{"formula": "YNbO4 (yttrium orthoniobate)", "sg": "P2/c, No. 13", "case": "initialized in the P2/c phase", "xc": "DFT (PBEsol)", "E_f [eV/atom]": -3.30}
{"formula": "Pb2ZrTiO4S2", "sg": "I4mm, No. 107", "xc": "MACE-MPA-0 (machine-learned potential)", "E_f [eV/atom]": -2.08}